Calculations on a neutral Ni-on-Pt antisite in FeCoPtNi [P4/mmm] (32-atom cell) with DFT (PBE) yield a density of states within about 0.4 eV of the Fermi energy of 0.838 states/eV per atom, a spin polarization P close to the Fermi level of -44.65 %, a net spin magnetization integrated over the cell of 44 μ_B and a maximum local spin moment of 2.889 μ_B.